Computed values

[DFT-r2SCAN] triclinic CaMgP2O7 [P-1, triclinic], 300 K: lattice thermal conductivity along the a axis within a single 100 nm grain = 1.9 W/m-K, b-axis κ_ph within one 100 nm crystallite = 2.2 W/m-K, intragrain lattice thermal conductivity along c for a grain size of 100 nm = 1.8 W/m-K
[r2SCAN+U] α-CoSO4, 300 K: lattice thermal conductivity along the a axis within a single 100 nm grain = 6.5 W/m-K, b-axis κ_ph within one 100 nm crystallite = 3.9 W/m-K, intragrain lattice thermal conductivity along c for a grain size of 100 nm = 4.4 W/m-K
[r2SCAN+U] MnIn(BO3)2 [P-1], at 300 K: lattice thermal conductivity along the a axis within a single 100 nm grain = 9.5 W/m-K, b-axis κ_ph within one 100 nm crystallite = 7.8 W/m-K, intragrain lattice thermal conductivity along c for a grain size of 100 nm = 6.9 W/m-K
[DFT-r2SCAN] trigonal TlAgZnF6 [P-31c, trigonal], 300 K: lattice thermal conductivity along the a axis within a single 100 nm grain = 0.96 W/m-K, b-axis κ_ph within one 100 nm crystallite = 0.96 W/m-K, intragrain lattice thermal conductivity along c for a grain size of 100 nm = 0.68 W/m-K
[r2SCAN+U] Ni2PdF6 [P-31m], at 600 K: lattice thermal conductivity along the a axis within a single 100 nm grain = 3.8 W/m-K, b-axis κ_ph within one 100 nm crystallite = 3.8 W/m-K, intragrain lattice thermal conductivity along c for a grain size of 100 nm = 3.1 W/m-K
[r2SCAN+U] rhombohedral Ca2MnWO6 [R3, rhombohedral], 300 K: lattice thermal conductivity along the a axis within a single 100 nm grain = 3.0 W/m-K, b-axis κ_ph within one 100 nm crystallite = 3.0 W/m-K, intragrain lattice thermal conductivity along c for a grain size of 100 nm = 2.4 W/m-K
[DFT-r2SCAN] rhombohedral AgMnIn4S8 [R3m, rhombohedral], 300 K (remark: metallic, and in good metals electrons carry most of the heat; the lattice part leaves out scattering by electrons, so may be too high): lattice thermal conductivity along the a axis within a single 100 nm grain = 1.4 W/m-K, b-axis κ_ph within one 100 nm crystallite = 1.4 W/m-K, intragrain lattice thermal conductivity along c for a grain size of 100 nm = 1.3 W/m-K
[r2SCAN+rVV10] GeTeSe [P21/m], at 300 K: lattice thermal conductivity along the a axis within a single 100 nm grain = 0.56 W/m-K, b-axis κ_ph within one 100 nm crystallite = 2.4 W/m-K, intragrain lattice thermal conductivity along c for a grain size of 100 nm = 0.68 W/m-K
[r2SCAN+rVV10] Zn2GeTe4 [I-42m], at 600 K: lattice thermal conductivity along the a axis within a single 100 nm grain = 1.2 W/m-K, b-axis κ_ph within one 100 nm crystallite = 1.2 W/m-K, intragrain lattice thermal conductivity along c for a grain size of 100 nm = 1.8 W/m-K
[DFT-r2SCAN] double perovskite Sr2LaBiO6, 300 K: lattice thermal conductivity along the a axis within a single 100 nm grain = 1.6 W/m-K, b-axis κ_ph within one 100 nm crystallite = 1.6 W/m-K, intragrain lattice thermal conductivity along c for a grain size of 100 nm = 1.5 W/m-K
[DFT-r2SCAN] monoclinic SrAl2TeO6 [C2/c, monoclinic], 600 K: lattice thermal conductivity along the a axis within a single 100 nm grain = 2.3 W/m-K, b-axis κ_ph within one 100 nm crystallite = 1.9 W/m-K, intragrain lattice thermal conductivity along c for a grain size of 100 nm = 2.9 W/m-K
[DFT-r2SCAN] double perovskite Sr2YNbO6, 600 K: lattice thermal conductivity along the a axis within a single 100 nm grain = 1.6 W/m-K, b-axis κ_ph within one 100 nm crystallite = 1.5 W/m-K, intragrain lattice thermal conductivity along c for a grain size of 100 nm = 1.6 W/m-K
[r2SCAN+U] SnV3O8 [P1], at 300 K: lattice thermal conductivity along the a axis within a single 100 nm grain = 6.5 W/m-K, b-axis κ_ph within one 100 nm crystallite = 6.9 W/m-K, intragrain lattice thermal conductivity along c for a grain size of 100 nm = 5.3 W/m-K
[DFT-r2SCAN] MnInAlS4 [I-4], at 600 K: lattice thermal conductivity along the a axis within a single 100 nm grain = 2.0 W/m-K, b-axis κ_ph within one 100 nm crystallite = 2.0 W/m-K, intragrain lattice thermal conductivity along c for a grain size of 100 nm = 2.3 W/m-K
[r2SCAN+U] monoclinic ZrVO4 [P2/c, monoclinic], 600 K: lattice thermal conductivity along the a axis within a single 100 nm grain = 4.0 W/m-K, b-axis κ_ph within one 100 nm crystallite = 3.0 W/m-K, intragrain lattice thermal conductivity along c for a grain size of 100 nm = 4.5 W/m-K
[DFT-r2SCAN] monoclinic Ba3In2(PO4)4 [P21/c, monoclinic], 300 K: lattice thermal conductivity along the a axis within a single 100 nm grain = 1.0 W/m-K, b-axis κ_ph within one 100 nm crystallite = 1.2 W/m-K, intragrain lattice thermal conductivity along c for a grain size of 100 nm = 1.4 W/m-K
[DFT-r2SCAN] monoclinic Sc2Se3 [C2/m, monoclinic], 600 K: lattice thermal conductivity along the a axis within a single 100 nm grain = 1.9 W/m-K, b-axis κ_ph within one 100 nm crystallite = 1.8 W/m-K, intragrain lattice thermal conductivity along c for a grain size of 100 nm = 1.5 W/m-K
[DFT-r2SCAN] YBiO4 [C2/c], at 300 K: lattice thermal conductivity along the a axis within a single 100 nm grain = 3.5 W/m-K, b-axis κ_ph within one 100 nm crystallite = 2.3 W/m-K, intragrain lattice thermal conductivity along c for a grain size of 100 nm = 3.4 W/m-K
[r2SCAN+rVV10] monoclinic Pd2GeO6 [C2/m, monoclinic], 600 K: lattice thermal conductivity along the a axis within a single 100 nm grain = 14 W/m-K, b-axis κ_ph within one 100 nm crystallite = 28 W/m-K, intragrain lattice thermal conductivity along c for a grain size of 100 nm = 11 W/m-K
[DFT-r2SCAN] monoclinic Mg3MnS4 [P2/c, monoclinic], 300 K: lattice thermal conductivity along the a axis within a single 100 nm grain = 3.3 W/m-K, b-axis κ_ph within one 100 nm crystallite = 3.4 W/m-K, intragrain lattice thermal conductivity along c for a grain size of 100 nm = 3.6 W/m-K
[DFT-r2SCAN] monoclinic Sr2SnO2Se2 [C2/m, monoclinic], 600 K: lattice thermal conductivity along the a axis within a single 100 nm grain = 1.6 W/m-K, b-axis κ_ph within one 100 nm crystallite = 1.9 W/m-K, intragrain lattice thermal conductivity along c for a grain size of 100 nm = 1.1 W/m-K
[DFT-r2SCAN] orthorhombic Cu2ZnSiSe4 [Pmn21, orthorhombic], 600 K: lattice thermal conductivity along the a axis within a single 100 nm grain = 1.4 W/m-K, b-axis κ_ph within one 100 nm crystallite = 1.1 W/m-K, intragrain lattice thermal conductivity along c for a grain size of 100 nm = 1.4 W/m-K
[DFT-r2SCAN] hexagonal Ba3Rh2MoO9 [P63/mmc, hexagonal], 300 K: lattice thermal conductivity along the a axis within a single 100 nm grain = 3.1 W/m-K, b-axis κ_ph within one 100 nm crystallite = 3.1 W/m-K, intragrain lattice thermal conductivity along c for a grain size of 100 nm = 3.7 W/m-K
[r2SCAN+U] orthorhombic Co2(TeO3)F2 [Pnma, orthorhombic], 300 K: lattice thermal conductivity along the a axis within a single 100 nm grain = 2.6 W/m-K, b-axis κ_ph within one 100 nm crystallite = 4.0 W/m-K, intragrain lattice thermal conductivity along c for a grain size of 100 nm = 2.5 W/m-K
[r2SCAN+rVV10] orthorhombic LiCaBi [Pnma, orthorhombic], 600 K: lattice thermal conductivity along the a axis within a single 100 nm grain = 1.2 W/m-K, b-axis κ_ph within one 100 nm crystallite = 1.3 W/m-K, intragrain lattice thermal conductivity along c for a grain size of 100 nm = 0.99 W/m-K
[r2SCAN+U] monoclinic MnV2O6, 600 K: lattice thermal conductivity along the a axis within a single 100 nm grain = 1.9 W/m-K, b-axis κ_ph within one 100 nm crystallite = 3.7 W/m-K, intragrain lattice thermal conductivity along c for a grain size of 100 nm = 1.9 W/m-K
[DFT-r2SCAN] Cu2FeGeSe4 [I-42m], at 300 K: lattice thermal conductivity along the a axis within a single 100 nm grain = 3.2 W/m-K, b-axis κ_ph within one 100 nm crystallite = 3.2 W/m-K, intragrain lattice thermal conductivity along c for a grain size of 100 nm = 2.6 W/m-K
[r2SCAN+rVV10] tetragonal ordered Mg0.4Hg0.2Zn0.4Se [I-4m2, tetragonal], 300 K: lattice thermal conductivity along the a axis within a single 100 nm grain = 2.6 W/m-K, b-axis κ_ph within one 100 nm crystallite = 2.6 W/m-K, intragrain lattice thermal conductivity along c for a grain size of 100 nm = 0.54 W/m-K
[DFT-r2SCAN] monoclinic La2Ti2O7 [C2/m, monoclinic], 600 K: lattice thermal conductivity along the a axis within a single 100 nm grain = 2.7 W/m-K, b-axis κ_ph within one 100 nm crystallite = 1.4 W/m-K, intragrain lattice thermal conductivity along c for a grain size of 100 nm = 1.6 W/m-K
[r2SCAN+U] orthorhombic WOF3 [P212121, orthorhombic], 300 K: lattice thermal conductivity along the a axis within a single 100 nm grain = 1.5 W/m-K, b-axis κ_ph within one 100 nm crystallite = 2.3 W/m-K, intragrain lattice thermal conductivity along c for a grain size of 100 nm = 1.9 W/m-K
[DFT-r2SCAN] orthorhombic NaCdPO4 [Pnma, orthorhombic], 600 K: lattice thermal conductivity along the a axis within a single 100 nm grain = 1.2 W/m-K, b-axis κ_ph within one 100 nm crystallite = 1.6 W/m-K, intragrain lattice thermal conductivity along c for a grain size of 100 nm = 1.4 W/m-K
[DFT-r2SCAN] monoclinic LiHoW2O8 [P2/c, monoclinic], 300 K: lattice thermal conductivity along the a axis within a single 100 nm grain = 1.9 W/m-K, b-axis κ_ph within one 100 nm crystallite = 0.98 W/m-K, intragrain lattice thermal conductivity along c for a grain size of 100 nm = 1.4 W/m-K